Calculated properties

Within binary-encounter-Bethe (BEB) theory on Hartree-Fock orbitals with an ωB97M-V threshold, gaseous SnCl2(NCMe) (name: (acetonitrile)dichlorotin) (remark: not checked against measurements) is found to have a peak total electron-impact ionization cross section of 15.9 Å² and an electron energy at the peak of the ionization cross section of 69 eV.

the gas-phase dissociative electron attachment e⁻ + TiOBr → TiBr⁻ + O was studied in r2SCAN-D4//ωB97X-D3(BJ) (remark: not checked against measurements), where its thermochemical threshold energy at 0 K equals 6.15 eV.

Within r²SCAN, an O atom (bonded to 4 In; 2.61 Å from the defect) at an O vacancy holding two H (charge 0; as two H on metals; the missing O was bonded to 3 In and 1 Zn; nearest metals In at 2.1 Å, In at 2.2 Å, Zn at 2.3 Å, In at 3.1 Å and In at 3.2 Å) in non-crystalline In–Ga–Zn oxide with [In]:[Ga]:[Zn] = 10:1:1 (remark: such values missed their lab check; a learned potential made the glass) is found to have a quadrupole coupling C_Q of ¹⁷O of -2.91 MHz and a field-gradient asymmetry η of 0.54.

Within ωB97M-V//ωB97X-D3(BJ), the gas-phase dissociation MgI(OH)⁺ → MgI + OH⁺ (remark: not checked against measurements) is found to have a dissociation energy at 0 K of 8.16 eV.

The W_Zn defect in IGZO [R3m, No. 160] (ordered model, charge +4, no free-carrier scattering, averaged over directions) was studied in r2SCAN + T-matrix and Boltzmann transport (remark: this method missed its lab check on dopants that give free carriers; the defect's scattering is probably a little low; the real, disordered material conducts heat much less well), where its threshold defect concentration (lowering the lattice thermal conductivity at 300 K by 10%) equals 9.9e+18 cm⁻³ and its threshold defect concentration (lowering the lattice thermal conductivity at 300 K by 50%) equals 2.1e+20 cm⁻³.

Within r²SCAN, the Σ3 (110) twist grain boundary in bcc Nb is found to have a radius of the largest interstitial hole, to the nearest nucleus of 1.94 Å.

BH₃* on W(110) was studied in RPBE//rev-vdW-DF2 (remark: the same calculation in rev-vdW-DF2 missed its lab check on binding energies), where its harmonic free energy of adsorption at 10 Pa (200 °C) equals -1.43 eV, its harmonic free energy of adsorption at 10 Pa (300 °C) equals -1.18 eV and its harmonic free energy of adsorption at 10 Pa (400 °C) equals -0.93 eV.

Within r2SCAN-D4/SMD//B3LYP-D4, the aqueous cleavage of the Si-O bond of Si(OCH3)2(CH2OC(O)(CH2CH2CH3))-OCH3 by acid hydrolysis with H3O⁺ (3 further explicit waters, etchant at 1 mol/L, associative path) (remark: this method missed its lab check; the change with temperature is unreliable; probably too high, as the hydronium must stay beside the bond) is found to have a log10 of the Eyring rate per bond in s⁻¹ (80 °C, 1 mol/L of etchant) of 1.4 and a log10 of the Eyring rate per bond in s⁻¹ (160 °C, 1 mol/L of etchant) of 1.5.

The Oᵢ-N_Si complex in elemental silicon (charge 0, spin 1/2, about C1 symmetry, nucleus: Si with 4 Si at 2.35 to 2.36 Å, 5.81 Å from the atom with the most spin) was studied in HSE (remark: the isotropic part lacks core polarization), where its isotropic ²⁹Si hyperfine coupling a equals -17.7 MHz and its axial ²⁹Si hyperfine coupling b (A∥ = a + 2b) equals -2.04 MHz.

Within binary-encounter-Bethe (BEB) theory on Hartree-Fock orbitals with an ωB97M-V threshold, gaseous AlH(NH2)2 (name: diamidohydridoaluminium) (remark: not checked against measurements) is found to have a peak total electron-impact ionization cross section of 8.45 Å² and an electron energy at the peak of the ionization cross section of 71 eV.

A vacancy of Si in β-Si3N4 [P63/m] (net spin 0 μB at charge -2 and 1 μB at charge -3) was studied in DD-r2SCAN (remark: a lower electronic state was found; such values missed their lab check), where its vertical emission energy if radiative (electron capture at charge -2) equals 0.28 eV, its vertical photoionization energy (electron release from charge -3) equals 6.09 eV, its vertical emission energy if radiative (hole capture at charge -3) equals 0.86 eV and its vertical photoionization energy (hole release from charge -2) equals 6.67 eV.

EtI adsorbed on amorphous SiO2 with 4.1 Si-CH3 per nm² (coverage 0.69 per nm², intact) was studied in RPBE-D3//r2SCAN+rVV10 (remark: not checked against measurements; one small patch, and a learned potential made the glass), where its adsorption energy (negative if bound) equals -0.53 eV.